DFT results

Crystal, Space group, Theory, Remark, Enthalpy of mixing ΔH_mix from the R-3m end members Cd2HgO3 and Zn2HgO3 [meV per atom]
Zn3CdHg2O6, Cm, LDA, doubtful: it includes the strain energy of another functional's geometry, 20.85